According to PBEsol with spin–orbit coupling, the Ni-Ir compound NiIr8 (space group No. 139) has a Tc assuming an effective Coulomb repulsion μ* of 0.10 of 1.4 K and a Tc assuming an effective Coulomb repulsion μ* of 0.16 of 0.28 K.